trigonal CoPtIr₂Si₅ (#156); r2SCAN meta-GGA; computed band gap: 0.00 eV
triclinic PdS₆Br₂ (#2); HSE06 hybrid DFT; computed minimum direct band gap: 1.956 eV
purple plague (AuAl2) (Fm-3m); PET-OMAD-S (machine-learned potential) (remark: without LO-TO splitting); highest phonon wavenumber at q = 0 (without LO–TO splitting): 260 1/cm
V2Al5Fe (Cmmm), at 5 GPa; DFT (PBEsol); magnetization M: 0.52 μB per atom
tetragonal Hf₂ReRh (#123), cell parameters taken from Hf₂MnRh; r²SCAN-L; DOS near E_F (about ±0.2 eV): 0.295 states/eV per atom; average electron speed at the Fermi level: 4.602 10⁵ m/s
rhombohedral Rh₄CuAl₃ (#166); DFT (PBEsol); DOS near E_F (about ±0.2 eV): 0.367 states/eV per atom
C22H12N2O2S (P-1), at 4 GPa; HSE06+D3(BJ); computed band gap: 1.22 eV
white tin (tin); DFT (PBEsol); DOS near E_F (about ±0.2 eV): 0.467 states/eV per atom; average electron speed at the Fermi level: 12.85 10⁵ m/s
Lu2GeTe (I-42d); r²SCAN+D3(BJ); enthalpy of formation: -0.69 eV per atom
LuVO₃ perovskite, under 15 GPa; DFT (PBEsol); DOS near E_F (about ±0.4 eV): 0.455 states/eV per atom; spin polarization near the Fermi level: 93.99 %; maximum atom-resolved spin moment: 1.753 μB; vs expt.: LuVO3 (distorted perovskite, Pnma) at ambient pressure: ordered moment = 1.18 μB (for V, 4.2 K, neutron diffraction)
monoclinic C₆H₁₂N₂O₄Sn (#15); r²SCAN+rVV10; computed band gap: 4.40 eV
monoclinic FeNi₂Te₄ (#12); r2SCAN meta-GGA; magnetization M: 0.22 μB per atom
Ge₂Bi₂Se₅, 2D sheet, biaxially strained in plane by +0.5%; HSE06 hybrid DFT; computed minimum direct band gap: 1.151 eV; hole effective mass m_h* harmonically averaged over directions: 1.008 m_e; energy difference ΔE with respect to the unstrained lattice: 0.368 meV per atom; mean in-plane 2D stress (positive = tensile): 0.830 N/m
tetragonal La₂NiGa₄Ge₂ (#139); MACE-MPA-0 (machine-learned potential); cell volume per atom: 21.1 Å^3/atom
monoclinic RhSiS (#14); r2SCAN meta-GGA; enthalpy of formation: -0.64 eV per atom
hexagonal niobium monosulfide (NbS) (#187), under biaxial strain of +2% in the (10-10) plane, other dimensions fixed; PET-MAD-S 1.6 (machine-learned potential); energy difference ΔE with respect to the unstrained lattice: 15.26 meV per atom; direction-averaged in-plane stress σ_ip (positive for tension): 7.292 GPa
tetragonal PtZn₃ (#139); r2SCAN meta-GGA; DOS near E_F (about ±0.2 eV): 0.218 states/eV per atom; average electron speed at the Fermi level: 10.28 10⁵ m/s; Hill shear modulus: 57.17 GPa; Young's modulus E in the Hill approximation: 152.3 GPa; elastic stiffness c11: 195.5 GPa; elastic stiffness c12: 151.7 GPa
Co4NiAl3 (P4mm), +1.12% shear strain between [001] and [100]; DFT (PBEsol); magnetization M: 0.61 μB per atom
monoclinic Mg₄NiPtS₈ (#12), uniaxial strain ∥ [100]: +1.6%, transverse dimensions constant; DFT-LDA (remark: doubtful: the average over energy may be far from the value at the Fermi level itself, and can even change the other way); DOS near E_F (about ±0.4 eV): 0.388 states/eV per atom
rhombohedral Sn₂Te₃ (#166); r²SCAN+rVV10 (remark: doubtful: it relaxed to a cell whose proportions differ from the given one's by over 8%); cell volume per atom: 32.7 Å^3/atom
hexagonal CaZnSi (#194), under biaxial strain of -2.25% in the (0001) plane, other dimensions fixed; optPBE-vdW; computed band gap: 0.00 eV
Fe2C (I4/mcm), at 12 GPa; DFT-LDA; computed band gap: 0.00 eV
In3Ga3P5As (P3m1); optB88-vdW (remark: doubtful: it includes the strain energy of another functional's geometry); enthalpy of formation: -0.27 eV per atom
monoclinic TiMo₃N₄ (#10), +4.5% equibiaxial strain in (001); PET-MAD-S 1.6 (machine-learned potential); energy difference ΔE with respect to the unstrained lattice: 49.81 meV per atom; direction-averaged in-plane stress σ_ip (positive for tension): 16.61 GPa
monoclinic La₂Ru₂CPb₂ (#12), under 2 GPa; r2SCAN meta-GGA; maximum first-shell C–neighbour separation r_max: 1.854 Å; relative change in volume ΔV/V_0: -2.384 %
trigonal ScAgTe₂ (#156); DD-RSH-CAM+SOC; computed band gap: 1.11 eV
tetragonal Cd₄BeS₅ (#119); r2SCAN meta-GGA; hole effective mass m_h* harmonically averaged over directions: 0.404 m_e; Hill shear modulus: 21.16 GPa; Young's modulus E in the Hill approximation: 57.39 GPa; elastic stiffness c11: 97.58 GPa; elastic stiffness c12: 37.74 GPa
monoclinic CoCu₅ (#10); EAM (force field); minimum optical phonon frequency ω_min at the Γ point (imaginary modes negative): 92.41 1/cm
ZnIn2Se4 (R3m); rev-vdW-DF2; enthalpy of formation: -0.50 eV per atom
monoclinic Cu₄FeSi₂S₇ (#5); TASK (remark: not the ground state; doubtful); hole effective mass m_h* harmonically averaged over directions: 3.897 m_e
tetragonal Cu₃CoPtNi (#99); WC; magnetization M: 0.36 μB per atom
tetragonal Ni₂V₂Si₃Ge (#99); optPBE-vdW; enthalpy of formation: -0.12 eV per atom